compound & space group & functional & remark & ΔEf [eV per atom] \\
\hline
Nb6SiC2N3 & Amm2 & optB88-vdW & doubtful: it includes the strain energy of another functional's geometry & -0.63 \\